Calculated properties

With EAM (force field), we obtain for Pd3Au (space group Cmmm) a volume of 15 Å³/atom.

With PBEsol, we obtain for Pt2CoSi (space group Fmmm) a volume of 13 Å³/atom.

With LDA, we obtain for full-Heusler YPd₂Bi a calculated band gap of 0.0 eV.

With PBEsol, we obtain for In3Al3As2Sb4 (space group P3m1) (on the lattice of Ga3Al3As2Sb4) a calculated band gap of 0.0 eV.